CsCaZrF$_7$ (Cmcm, No. 63)
functional: r2SCAN meta-GGA
enthalpy of formation: -3.97 eV per atom